Simulation summary

## orthorhombic C5H4O4 (Cmcm)
r²SCAN+SOC results
VB spin splitting: 0.00 meV
valence-band spin-splitting coefficient α: 0.00 eV Å
spin splitting ΔCB: 0.00 meV
spin-splitting coefficient αCB: 0.00 eV Å

## Rb2Th2S5 (Cmce)
r²SCAN+SOC results
VB spin splitting: 0.00 meV
valence-band spin-splitting coefficient α: 0.00 eV Å
spin splitting ΔCB: 0.00 meV
spin-splitting coefficient αCB: 0.00 eV Å

## monoclinic Cs2NaPO4 (P21/m)
r²SCAN+SOC results
VB spin splitting: 0.00 meV
valence-band spin-splitting coefficient α: 0.00 eV Å
spin splitting ΔCB: 0.00 meV
spin-splitting coefficient αCB: 0.00 eV Å

## orthorhombic Cs2RbAsO4 (Imm2)
r²SCAN+SOC results
VB spin splitting: 10 meV
valence-band spin-splitting coefficient α: 0.07 eV Å
spin splitting ΔCB: 0.00 meV

## orthorhombic LaWO4Cl (Pnma)
r²SCAN+SOC results
VB spin splitting: 0.00 meV
valence-band spin-splitting coefficient α: 0.00 eV Å
spin splitting ΔCB: 0.00 meV
spin-splitting coefficient αCB: 0.00 eV Å

## monoclinic RbTlBeBr4 (P21/m)
r²SCAN+SOC results
VB spin splitting: 0.00 meV
valence-band spin-splitting coefficient α: 0.00 eV Å
spin splitting ΔCB: 0.00 meV
spin-splitting coefficient αCB: 0.00 eV Å

## monoclinic SrAl2O4 (P21)
r²SCAN+SOC results
VB spin splitting: 0.00 meV
spin splitting ΔCB: 0.00 meV

## triclinic C11H12N4O3S (P-1)
r²SCAN+SOC results
VB spin splitting: 0.00 meV
valence-band spin-splitting coefficient α: 0.00 eV Å
spin splitting ΔCB: 0.00 meV
spin-splitting coefficient αCB: 0.00 eV Å

## Na4MgU3N8 (R-3m)
r²SCAN+SOC results
VB spin splitting: 0.00 meV
valence-band spin-splitting coefficient α: 0.00 eV Å
spin splitting ΔCB: 0.00 meV
spin-splitting coefficient αCB: 0.00 eV Å

## La3CBr5 (C2/c)
r²SCAN+SOC results
VB spin splitting: 0.00 meV
valence-band spin-splitting coefficient α: 0.00 eV Å
spin splitting ΔCB: 0.00 meV
spin-splitting coefficient αCB: 0.00 eV Å

## monoclinic Sr2ThZrN4 (P2/m)
r²SCAN+SOC results
VB spin splitting: 0.00 meV
valence-band spin-splitting coefficient α: 0.00 eV Å
spin splitting ΔCB: 0.00 meV
spin-splitting coefficient αCB: 0.00 eV Å

## monoclinic C3H9ClOPdS (P21/c)
r²SCAN+SOC results
VB spin splitting: 0.00 meV
valence-band spin-splitting coefficient α: 0.00 eV Å
spin splitting ΔCB: 0.00 meV
spin-splitting coefficient αCB: 0.00 eV Å

## triclinic C9H16N3O5P (P-1)
r²SCAN+SOC results
VB spin splitting: 0.00 meV
valence-band spin-splitting coefficient α: 0.00 eV Å
spin splitting ΔCB: 0.00 meV
spin-splitting coefficient αCB: 0.00 eV Å

## triclinic Na2S2O8 (P-1)
r²SCAN+SOC results
VB spin splitting: 0.00 meV
valence-band spin-splitting coefficient α: 0.00 eV Å
spin splitting ΔCB: 0.00 meV
spin-splitting coefficient αCB: 0.00 eV Å

## rhombohedral LaIn2GaBr6 (R3)
r²SCAN+SOC results
VB spin splitting: 0.00 meV
spin splitting ΔCB: 9 meV
spin-splitting coefficient αCB: 0.08 eV Å

## triclinic RbSCl3 (P-1)
r²SCAN+SOC results
VB spin splitting: 0.00 meV
valence-band spin-splitting coefficient α: 0.00 eV Å
spin splitting ΔCB: 0.00 meV
spin-splitting coefficient αCB: 0.00 eV Å

## tetragonal Cs4TiS4 (P42/nmc)
r²SCAN+SOC results
VB spin splitting: 0.00 meV
valence-band spin-splitting coefficient α: 0.00 eV Å
spin splitting ΔCB: 0.00 meV
spin-splitting coefficient αCB: 0.00 eV Å

## tetragonal Ba3In2O4S2 (I4/mmm)
r²SCAN+SOC results
VB spin splitting: 0.00 meV
valence-band spin-splitting coefficient α: 0.00 eV Å
spin splitting ΔCB: 0.00 meV
spin-splitting coefficient αCB: 0.00 eV Å

## triclinic C15H10BrClO3 (P-1)
r²SCAN+SOC results
VB spin splitting: 0.00 meV
valence-band spin-splitting coefficient α: 0.00 eV Å
spin splitting ΔCB: 0.00 meV
spin-splitting coefficient αCB: 0.00 eV Å

## tetragonal Ag2S (P4/nmm)
r²SCAN+SOC results
VB spin splitting: 0.00 meV
valence-band spin-splitting coefficient α: 0.00 eV Å
spin splitting ΔCB: 0.00 meV
spin-splitting coefficient αCB: 0.00 eV Å

## monoclinic Zn(H2SO4)2(HSO4)2 (P21/c)
r²SCAN+SOC results
VB spin splitting: 0.00 meV
valence-band spin-splitting coefficient α: 0.00 eV Å
spin splitting ΔCB: 0.00 meV
spin-splitting coefficient αCB: 0.00 eV Å

## monoclinic Na2TiS3 (C2/m)
r²SCAN+SOC results
VB spin splitting: 0.00 meV
valence-band spin-splitting coefficient α: 0.00 eV Å
spin splitting ΔCB: 0.00 meV
spin-splitting coefficient αCB: 0.00 eV Å

## orthorhombic YSF (Pnma)
r²SCAN+SOC results
VB spin splitting: 0.00 meV
valence-band spin-splitting coefficient α: 0.00 eV Å
spin splitting ΔCB: 0.00 meV
spin-splitting coefficient αCB: 0.00 eV Å

## tetragonal Ba2RuO5 (I4mm)
r²SCAN+SOC results
VB spin splitting: 5 meV
valence-band spin-splitting coefficient α: 0.08 eV Å
spin splitting ΔCB: 29 meV

## triclinic Lu3AgO6 (P-1)
r²SCAN+SOC results
VB spin splitting: 0.00 meV
valence-band spin-splitting coefficient α: 0.00 eV Å
spin splitting ΔCB: 0.00 meV
spin-splitting coefficient αCB: 0.00 eV Å

## monoclinic Li2Hg2TeO6 (C2/m)
r²SCAN+SOC results
VB spin splitting: 0.00 meV
valence-band spin-splitting coefficient α: 0.00 eV Å
spin splitting ΔCB: 0.00 meV
spin-splitting coefficient αCB: 0.00 eV Å

## hexagonal ScInO3 (P63/mmc)
r²SCAN+SOC results
VB spin splitting: 0.00 meV
valence-band spin-splitting coefficient α: 0.00 eV Å
spin splitting ΔCB: 0.00 meV
spin-splitting coefficient αCB: 0.00 eV Å

## K2TlGaCl4 (P2/m)
r²SCAN+SOC results
VB spin splitting: 0.00 meV
valence-band spin-splitting coefficient α: 0.00 eV Å
spin splitting ΔCB: 0.00 meV
spin-splitting coefficient αCB: 0.00 eV Å

## monoclinic CsK(OH)I (P21/m)
r²SCAN+SOC results
VB spin splitting: 0.00 meV
valence-band spin-splitting coefficient α: 0.00 eV Å
spin splitting ΔCB: 0.00 meV
spin-splitting coefficient αCB: 0.00 eV Å

## triclinic C8H9BF5NS (P-1)
r²SCAN+SOC results
VB spin splitting: 0.00 meV
valence-band spin-splitting coefficient α: 0.00 eV Å
spin splitting ΔCB: 0.00 meV
spin-splitting coefficient αCB: 0.00 eV Å

## triclinic C16H15ClN2O2S (P-1)
r²SCAN+SOC results
VB spin splitting: 0.00 meV
valence-band spin-splitting coefficient α: 0.00 eV Å
spin splitting ΔCB: 0.00 meV
spin-splitting coefficient αCB: 0.00 eV Å

## Y2Au5F21 (P2/c)
r²SCAN+SOC results
VB spin splitting: 0.00 meV
valence-band spin-splitting coefficient α: 0.00 eV Å
spin splitting ΔCB: 0.00 meV
spin-splitting coefficient αCB: 0.00 eV Å